detailed balance with unit sticking on rev-vdW-DF2 gives AlH(CH3)Br adsorbed on Al-terminated Al3Ti(110) (remark: this method missed its lab check on binding energies) a log10 k_des (s⁻¹) at 200 °C of -1.5, a log10 k_des (s⁻¹) at 300 °C of 1.8 and a log10 k_des (s⁻¹) at 400 °C of 4.0.
optB88-vdW on rev-vdW-DF2 geometries gives an ordered monolayer of the phosphonic acid C6H6F9O3P (R-PO(OH)2 → RPO3H* + ½ H2, R = 1H,1H,2H,2H-perfluorohexyl) on bare Mo(110) (2.86 molecules per nm², 1 per cell) (remark: not checked against measurements) a reaction energy per molecule relative to the uncoated surface and gas-phase molecules (negative = favorable) of -3.44 eV.
r2SCAN + Boltzmann transport with a constant relaxation time gives SrNiSn₃ (I4mm) (r2SCAN structure) (remark: this method missed its lab check on Hall coefficients for a constant mean free path; a component's sign depends on the scattering that is assumed) an ordinary Hall coefficient for B ∥ a and ωcτ ≪ 1 at 295 K (RH < 0 for electrons) of 4.59 ×10⁻¹⁰ m³/C, a RH (ordinary, B → 0, B ∥ c, T = 295 K, negative if electron-like) of 4.61 ×10⁻¹⁰ m³/C and an orientationally averaged weak-field ordinary Hall coefficient at 295 K of 4.60 ×10⁻¹⁰ m³/C.
rev-vdW-DF2//r2SCAN+rVV10 gives tetrakis(dimethylamido)hafnium adsorbed on a full inhibitor layer of 1,3-dimethylimidazol-2-ylidene (bound by IMe → C5H7N2* + ½ H2; 3.4 per nm²), less one molecule per cell, on clean copper (111) surface (1.48 nm² cell) (remark: not checked against measurements) an energy of molecular adsorption, with negative values meaning bound of -0.84 eV.
HSE06-D3(BJ)//r2SCAN+rVV10 predicts that the reaction Hf* + 4 F* + 3 HCl(g) → Hf vacancy + HfFCl3(g) + 3 HF(g) at a top Hf atom (originally bonded to already come out onto the surface, 6.3 Å from its site, and has 6 F) on fluorinated m-HfO₂(1̄11), F areal density 18.3 × 10¹⁴ cm⁻² (in a rebuilt form of the surface, 1.31 nm² cell) (remark: r2SCAN+rVV10 missed its lab check on which materials etch; the surface has many rebuilt forms, and lower ones may exist; the surface is metastable, as it has a lower form) has an overall energy of reaction per atom etched of 3.02 eV.
rev-vdW-DF2 predicts that CH₃NH₂* → CH₂NH₂* + H* on the Si-terminated TaSi₂(101̄2) surface has a TS C···H distance (bond cleavage) of 1.53 Å, a rigid-slab imaginary frequency at the first-order saddle point, given as a positive number of 1129 cm⁻¹, a Q_ads^TS (Bader, net) of -0.51 e and a zero-point energy correction to the forward activation energy of -0.18 eV.
r2SCAN on r2SCAN+rVV10 geometries predicts that a surface O atom (bonded to Si, and to O of the adsorbate; 1.5 Å below the adsorbate-free surface's top heavy atom) beside adsorbed atomic O on a-SiO₂ (4.1 Si-CH₃/nm²) (coverage 0.69 per nm²) (remark: one small patch, and a learned potential made the glass; at best metastable, as a reacted form is lower; a bond of the surface opens; less sure, as electrons probably drifted into a level that the hole pulls down) has a q_Bader(O) with the core hole (hole charge included) of -0.47 e.
HSE06 predicts that interstitial O in a stack of amorphous Al2O3 between Pt(111) electrodes (1.2 Å from the electrode's outer plane at interface 1, 9.9×10¹³ per cm²) (remark: one site in one model; run without spin; only its sign was checked against measurements) has a change in the barrier to electrons at the gate electrode (positive when the effective work function goes up) of 0.11 eV.
PBEsol predicts that Pca2_1 Hf₀.₅Zr₀.₅O₂:(Gd,Ga) with 6.25% Gd and 6.25% Ga on the cation sublattice and 3.12% charge-compensating V_O on the O sublattice (stress-free, one quasi-random Hf14Zr14Gd2Ga2O62 cell) (remark: not checked against measurements) has a B_VRH of 203 GPa and an isotropic aggregate shear modulus, (GV + GR)/2 of 89 GPa.
rev-vdW-DF2 gives scission of chemisorbed C₂H₅ into adsorbed CH₃ and adsorbed CH₂ on CsCl-type RuSi(110) with Ru/Si termination (remark: this method missed its lab check) an activation energy (Ea) relative to the adsorbed reactant state of 1.69 eV.
transition-state theory on r2SCAN+rVV10 gives tricarbonyl(trimethylenemethane)ruthenium adsorbed on a full inhibitor layer of butylphosphonic acid (bound by BuPO3H2 + OH* → PC4H10O3* + H2O; 3.3 per nm²) on amorphous HfO₂ with 6.7 OH/nm² (1.19 nm² cell, gas at 10 Pa) (remark: not checked against measurements; one patch of a glass that a learned potential made; with estimated vibrations) a log10 of the equilibrium site occupancy (fraction of sites) by the intact molecule at 250 °C, neglecting reactions of -8.8.
RPBE at r2SCAN's lattice gives a complex of a tin substitutional and interstitial fluorine (Sn_{Si}–Fᵢ) in elemental silicon (charge -1, C3v symmetry) a d(F–Si) at the defect (64-atom host supercell, 1 k-point) of 1.864 Å.
HSE06 (partly with r2SCAN force constants) + T-matrix and Boltzmann transport gives interstitial lithium (Liᵢ) in zinc(II) oxide (charge +1, no free-carrier scattering, 1e20 defects/cm³) (remark: the same calculation in r2SCAN missed its lab check on dopants that give free carriers; the defect's scattering is probably a little low) a defect contribution to the mean phonon scattering rate at 1.5 THz of 1.0 ns⁻¹, a defect contribution to the mean phonon scattering rate at 2 THz of 3.9 ns⁻¹, a defect contribution to the mean phonon scattering rate at 3 THz of 47 ns⁻¹ and a defect contribution to the mean phonon scattering rate at 4 THz of 63 ns⁻¹.
r2SCAN+rVV10 gives the removal of one surface atom as ZnCl2(g) on structurally rearranged OH-functionalized amorphous InGaZnO₄ that has adsorbed 1.7 HCl molecules per square nanometer (1.16 nm² cell) (remark: not checked against measurements; a rebuilt layer, which a real surface needn't reach; an upper bound; one patch of a glass that a learned potential made) a removal energy of the most easily removed site found, with surface species providing any ligands of 4.28 eV.
rev-vdW-DF2 gives an adlayer of OH on Si-terminated Mo5Si3(110) (1.01 nm² cell) (remark: not checked against measurements) an average formation energy per adsorbate with respect to H₂O and H₂ gases, 13.9 adsorbates/nm² of -0.81 eV.
HSE06 on r2SCAN geometries gives an In atom (bonded to 6 O at 2.08 to 2.40 Å) in a-In–Ga–Zn–O with cation ratio In:Ga:Zn = 2:1:2 (defect-free, quenched sample 1) (remark: such values missed their lab check, which had only other elements; a learned potential made the glass) a ¹¹⁵In quadrupolar coupling constant C_Q of 251 MHz.
HSE06 gives Mn on Si's site in beta-Si3N4 (P63/m) (in its lowest form at each charge) (remark: not checked against measurements) a relaxation volume at charge -2, Fermi level at the top of the valence band of 11.8 Å^3 and a relaxation volume of the defect with charge -2, electron chemical potential at the CBM of 7.4 Å^3.
RPBE on rescaled r2SCAN geometries predicts that interstitial B in CoAl (Pm-3m) (under 1 bar each of B2H6 and H2, if no compound forms) (remark: not checked against measurements; run without spin, though r2SCAN would give the crystal moments) has a common logarithm of the equilibrium B-to-host atom ratio in solid solution at 100 °C of -35.0, a common logarithm of the equilibrium B-to-host atom ratio in solid solution at 400 °C of -17.1 and a common logarithm of the equilibrium B-to-host atom ratio in solid solution at 800 °C of -8.8.
r2SCAN-D4//ωB97X-D3(BJ) predicts that the gas-phase dissociation c-C4F6 → C4F5 (SMILES F[C]1C(F)=C(F)C1(F)F) + F (parent molecule: hexafluorocyclobutene) (remark: not checked against measurements) has a dissociation energy at 0 K of 4.77 eV.
ωB97M-V//ωB97X-D3(BJ) predicts that the gas-phase ion-pair formation e⁻ + GeF4(py) → GeF4⁻ + pyridine⁺ + e⁻ (py: pyridine) (remark: not checked against measurements) has a thermochemical threshold Eth(0 K) of 8.43 eV.
transition-state theory with Eckart tunneling on PW6B95-D3(BJ)//ωB97X-D3(BJ) gives the gas-phase abstraction Ru(EtCp)(dmpd) + CH3 → Ru(cyclo[C(CH2CH2)CHCHCHCH])(dmpd) + CH4 (dmpd: 2,4-dimethylpentadienyl) (remark: not checked against measurements) a log10 of the high-pressure-limit rate constant (cm³ molecule⁻¹ s⁻¹) at 100 °C of -19.2, a log10 of the high-pressure-limit rate constant (cm³ molecule⁻¹ s⁻¹) at 200 °C of -18.1, a log10 of the high-pressure-limit rate constant (cm³ molecule⁻¹ s⁻¹) at 300 °C of -17.3 and a log10 of the high-pressure-limit rate constant (cm³ molecule⁻¹ s⁻¹) at 400 °C of -16.7.
ωB97M-V/SMD//B3LYP-D4 predicts that the NH₃-aided reaction of liquid water with Si(SiH₃)₃-Br (a cluster model of silicon after a halogen etch) that breaks the Si-Br bond (3 further explicit waters, etchant at 1 mol/L, direct path with no adduct) (remark: this method missed its lab check) has an electronic energy of the reactant complex relative to the isolated reactants of -36.2 kJ/mol and a product complex (PC) electronic energy relative to infinitely separated reactants of -111.6 kJ/mol.
optB88-vdW//r2SCAN+rVV10 predicts that the reaction Mo(C6H6)2 → C12H11Mo* + H* (by C-H scission) at a full inhibitor layer of (dimethylamino)trimethylsilane (bound by SiMe3(NMe2) → SiC5H14N* + ½ H2; 2.0 per nm²), less one molecule per cell, on clean tungsten (110) surface (1.48 nm² cell) (remark: not checked against measurements) has an activation energy from the adsorbed state of 0.09 eV.
r2SCAN+rVV10 predicts that a surface Al atom (bonded to 5 O; 1.6 Å below the adsorbate-free surface's top heavy atom; one of 2 alike) beside intact adsorbed MoOCl4 on bare α-Al2O3(0001) (coverage 0.73 per nm²) (remark: partly dissociated, with a bond stretched by over 18%; a bond of the surface opens) has a shortest Al-O bond distance of 1.78 Å and a d_max(Al–O) of 1.87 Å.